First-principles data

HSE06 hybrid DFT predicts that a (11$\bar{2}$0) slab of MgInVCl$_{6}$ in P312 (12.6 Å thick film) has a net spin moment of 0.22 μ_B/atom. HSEsol gives the (010) surface of Hg3S2Te in Cc (19.4 Å film) an electron affinity (EA) of 5.03 eV. WC predicts that the point defect Mg$_\text{Hg}$ in RhHg$_{2}$ in P4/mmm (1/16 substitution) (remark: doubtful: it includes the strain energy of another functional's geometry) has a substitution energy E$_{sub}$ of -0.95 eV. r2SCAN+rVV10 gives Ca2SnO4 in Pbam an enthalpy of formation of -2.80 eV per atom. DFT-LDA predicts that a two-dimensional crystal of Fe$_{2}$Te in P$\bar{3}$m1 (2 monolayers) has a net spin moment of 0.89 μ_B/atom. DFT (PBEsol) gives MnFe$_{3}$Ni$_{2}$ in C2/m (remark: doubtful) a calculated band gap of 0.00 eV. DFT (PBEsol) predicts that a (11$\bar{2}$0) slab of PtAuAg$_{2}$ in P$\bar{6}$m2 (5.6 Å thick film) has a workfunction of 4.71 eV. r2SCAN+SOC predicts that Zr$_{4}$C$_{3}$P in P6$_{3}$/mmc has a DOS within ~0.4 eV of E$_{F}$ of 0.193 states/eV per atom. HSE06 hybrid DFT predicts that the point defect In$_\text{Zn}$ (8-fold site) in Ca$_{4}$Zn$_{3}$Sn in R$\bar{3}$m (1/12 substitution) has a substitution energy E$_{sub}$ of -0.84 eV. AM05 gives the point defect Ag$_\text{Si}$ in B20 CoSi in P2$_{1}$3 (1/16 substitution) a calculated E$_{LUMO}$ − E$_{HOMO}$ of 0.000 eV. DFT-LDA gives Mn substituting for Ge (site 1 of 2) in GeS2 in Fdd2 (1 in 12) a total spin magnetic moment of the cell of 3 μB and a maximum atom-resolved spin moment of 2.562 μB. SCAN+rVV10 predicts that a (100) slab of Ti$_{3}$InN in C2/m (17.7 Å thick film) has a DOS within ~0.2 eV of E$_{F}$ of 0.764 states/eV per atom. HSE06 hybrid DFT predicts that a neutral Ca vacancy (20-fold site) in Ca3Cu7Ga2 in C2/m (36-atom cell) has a DOS within ~0.4 eV of E$_{F}$ of 0.368 states/eV per atom. r2SCAN meta-GGA gives a (100) slab of Sc$_{2}$Ru$_{3}$In in Cmmm (6.6 Å thick film) a calculated band gap of 0.00 eV. vdW-DF2 predicts that a (001) slab of BaCaSb in P4/nmm (17.6 Å thick film) has a workfunction of 2.78 eV. r2SCAN meta-GGA gives Cs$_{4}$ZnCdSb$_{2}$H$_{2}$ in Pm a cell volume per atom of 37.7 A^3/atom. r2SCAN+rVV10 gives Ge substituting for Ga (site 2 of 2) in ScGa2N3 in Cmc21 (1 in 8) a calculated max. energy gap near E$_{F}$ of 2.678 eV and a calculated E$_{LUMO}$ − E$_{HOMO}$ of 0.000 eV. BEEF-vdW predicts that P substituting for C in Ti2C in Fd-3m (25% P) has a DOS within ~0.4 eV of E$_{F}$ of 0.794 states/eV per atom. r2SCAN meta-GGA predicts that a (110) slab of MgPtAgGa in F$\bar{4}$3m (11.1 Å thick film) has a mean NN distance of 2.648 angstrom, a slab thickness between the outermost nuclei of 9.696 angstrom and a minimum atomic pair distance r$_{min}$ of 2.502 angstrom. rVV10 gives the neutral point defect v$_\text{F}$ (2-fold site) in PdHF$_{6}$ in C2/m (32 atoms/cell) a DOS within ~0.4 eV of E$_{F}$ of 0.661 states/eV per atom. r2SCAN+SOC predicts that Pt$_{5}$Al in P$\bar{6}$2m has a calculated band gap of 0.00 eV. HSE06+D3 gives P2S3 in P21/c a mean bond length at the S site for 2-fold coordination of 2.118 angstrom. DFT (PBEsol) predicts that Ti substituting for Cd in wurtzite CdSe in P63mc (25% Ti) has a total spin magnetic moment of the cell of 1.959 μB and a maximum atom-resolved spin moment of 1.463 μB. HSE12s predicts that Y2Pd2Ga3 in C2/m has a DOS within ~0.4 eV of E$_{F}$ of 0.476 states/eV per atom. HSE06 hybrid DFT predicts that a thin (100)-oriented layer of SrAg$_{2}$GaS$_{4}$ (film thickness ~10 Å, plane indexed on the ordered lattice, O replacing the outermost S atoms) has a DOS within ~0.2 eV of E$_{F}$ of 0.284 states/eV per atom. SevenNet-l3i5 (machine-learned potential) predicts that the point defect Cu$_\text{Ti}$ (15-fold site) in Ti$_{5}$Ge$_{3}$ in P6$_{3}$/mcm (1/20 substitution) has a substitution energy E$_{sub}$ of 1.54 eV. PET-OMat-S (machine-learned potential) gives the (001) surface of Ni4S in P-421c (10.0 Å film) a γ$_{surf}$ of 1.70 J/m2. HSE06 hybrid DFT gives a (110) film of Ti3V (about 11 Å thick, with Zr for the outermost Ti) a workfunction of 2.91 eV. DFT-LDA predicts that Y$_{3}$Sc$_{3}$AsS$_{5}$ in Cm (remark: doubtful: it includes the strain energy of another functional's geometry) has a mixing energy relative to Sc$_{6}$AsS$_{5}$ and Y$_{6}$AsS$_{5}$ in the C2/m structure of 23.05 meV/atom. optB88-vdW predicts that Y$_{3}$Ag$_{2}$Al in C2/m has a DOS within ~0.4 eV of E$_{F}$ of 0.845 states/eV per atom. PBEsol+DMFT predicts that TiPtNiZn in I$\bar{4}$m2 has a largest long-lived d-shell local moment in the paramagnetic state of 0.121 μB, a largest instantaneous d-shell magnetic moment of 1.622 μB and a quasiparticle mass enhancement of 1.266. HSE12s predicts that a (001) slab of CaCuO$_{2}$ in Cmcm (7.7 Å thick film) (remark: doubtful: this k-mesh is coarse for a metal) has an ionisation energy of 4.75 eV.